Calculated properties

Within PET-OMat-S (machine-learned potential), ordered Sn0.125Si0.875 [Pm] ((100)-plane biaxial strain: -0.75%) is found to have an energy relative to the unstrained cell of 1.432 meV/atom and a mean in-plane stress, positive in tension of -1.393 GPa.
Within GFN1-xTB (tight binding), Zr2WMoS8 [Pm] (+3% equibiaxial strain in (001), other strain components zero) (remark: doubtful: it relaxed to a cell whose proportions differ from the given one's by over 8%) is found to have an energy relative to the unstrained cell of 19.10 meV/atom and a mean in-plane stress, positive in tension of 5.003 GPa.
Au2ZnSnTe4 [I-42m] (sheared by +3.38% between the [110] and [001] axes) was studied in DFT-PBE (remark: doubtful: it includes the strain energy of another functional's geometry), where its energy relative to the unstrained cell equals 2.518 meV/atom.
Within PET-MAD-S 1.6 (machine-learned potential), hexagonal gallium phosphide (+4.5% equibiaxial strain in (11-20), other strain components zero) is found to have an energy relative to the unstrained cell of 46.10 meV/atom and a mean in-plane stress, positive in tension of 7.403 GPa.
NbW3Se5Te3 [Cm] (+3% equibiaxial strain in (100), other strain components zero) was studied in PBE+D3(BJ), where its energy relative to the unstrained cell equals 21.80 meV/atom and its mean in-plane stress, positive in tension equals 5.178 GPa.
ordered Sn0.25Si0.75 [P-3m1] ((10-10)-plane biaxial strain: -0.5%) was studied in PET-OMat-S (machine-learned potential), where its energy relative to the unstrained cell equals 0.624 meV/atom and its mean in-plane stress, positive in tension equals -0.795 GPa.
ScCuS2 [P3m1] (-1.6% [0001] uniaxial strain) was studied in DFT-PBEsol, where its energy relative to the unstrained cell equals 1.969 meV/atom and its uniaxial stress, positive in tension equals -2.142 GPa.
NiSnNb2O8 [C2/m] ((001)-plane biaxial strain: +1%) was studied in PET-OMat-S (machine-learned potential), where its energy relative to the unstrained cell equals 1.801 meV/atom and its mean in-plane stress, positive in tension equals 2.000 GPa.
ordered Mg0.5Zn0.5S [Cm] (+2.4% equibiaxial strain in (001), other strain components zero) was studied in MACE-MPA-0 (machine-learned potential), where its energy relative to the unstrained cell equals 10.86 meV/atom and its mean in-plane stress, positive in tension equals 3.157 GPa.
An ultrathin sheet of ordered Zn0.5Hg0.5Br2 (in-plane strain: +1.2%, biaxial) was studied in PET-MAD-S 1.6 (machine-learned potential), where its energy relative to the unstrained cell equals 1.791 meV/atom and its mean in-plane stress, positive in tension equals 0.525 N/m.
Within SevenNet-0 (machine-learned potential), Co5Cu3 [Fmm2] ((010)-plane biaxial strain: -1.5%) is found to have an energy relative to the unstrained cell of 4.537 meV/atom and a mean in-plane stress, positive in tension of -4.449 GPa.
Ge7Sn [P3m1] (-3% biaxial strain in the (0001) plane) was studied in GFN1-xTB (tight binding), where its energy relative to the unstrained cell equals 17.62 meV/atom and its mean in-plane stress, positive in tension equals -3.808 GPa.
BaSrHfSnO6 [F-43m] (under uniaxial strain of +1.5% in the [110] direction, other dimensions fixed) was studied in PET-OMat-S (machine-learned potential), where its energy relative to the unstrained cell equals 2.670 meV/atom and its uniaxial stress, positive in tension equals 3.886 GPa.
Within DFT (LDA), B1 zinc oxide (+2% equibiaxial strain in (111), other strain components zero) is found to have an energy relative to the unstrained cell of 10.39 meV/atom and a mean in-plane stress, positive in tension of 8.953 GPa.
RbKS3 [Cmc21] (-3% uniaxial strain along [001]) was studied in PET-OMat-S (machine-learned potential), where its energy relative to the unstrained cell equals 1.143 meV/atom and its uniaxial stress, positive in tension equals -0.427 GPa.
Within r2SCAN+D3(BJ), Hf2ZrTiS2Se6 [Cm] (+1.5% biaxial strain in the (100) plane, other dimensions held) is found to have an energy relative to the unstrained cell of 4.764 meV/atom and a mean in-plane stress, positive in tension of 2.217 GPa.
Within PET-MAD-S 1.6 (machine-learned potential), ZnS (zinc sulphide) [P6_3mc] (+1.6% equibiaxial strain in (0001), other strain components zero) is found to have an energy relative to the unstrained cell of 5.473 meV/atom and a mean in-plane stress, positive in tension of 2.709 GPa.
Within DFT-PBEsol, Ga4PN3 [P-43m] (+2% biaxial strain in the (111) plane, other dimensions held) is found to have an energy relative to the unstrained cell of 11.22 meV/atom and a mean in-plane stress, positive in tension of 6.613 GPa.
Bi2Sb4SeTe8 [Cm] ((100)-plane biaxial strain: +1.5%) was studied in SevenNet-l3i5+D3(BJ) (machine-learned potential), where its energy relative to the unstrained cell equals 1.719 meV/atom and its mean in-plane stress, positive in tension equals 0.566 GPa.
Within DFT-PBEsol, LaYN2 [C2/m] (sheared by +0.75% between the [010] and [001] axes) is found to have an energy relative to the unstrained cell of 0.264 meV/atom and a shear stress of 0.690 GPa.
Within PET-OMat-S (machine-learned potential), ilmenite cadmium metastannate (+1.5% [0001] uniaxial strain) is found to have an energy relative to the unstrained cell of 1.176 meV/atom and a uniaxial stress, positive in tension of 1.852 GPa.
ordered Sc0.5In0.5N [C2/m] (+4.5% equibiaxial strain in (001), other strain components zero) was studied in MACE-MPA-0 (machine-learned potential), where its energy relative to the unstrained cell equals 55.13 meV/atom and its mean in-plane stress, positive in tension equals 14.06 GPa.
Within DFT (r2SCAN), Cu2SnS3 [Cc] (-1.2% biaxial strain in the (001) plane) is found to have an energy relative to the unstrained cell of 2.757 meV/atom and a mean in-plane stress, positive in tension of -1.718 GPa.
Within Tersoff (force field), Ge3Si7 [Cm] (-0.8% uniaxial strain along [010]) is found to have an energy relative to the unstrained cell of 0.595 meV/atom and a uniaxial stress, positive in tension of -1.133 GPa.